compound	space group	system	theory	E_strain [meV atom⁻¹]	average of the two in-plane principal stresses (tension taken as positive) [GPa]
HfSiC2	R3m	(0001)-plane biaxial strain: +2.4%	SCAN	15.34	7.578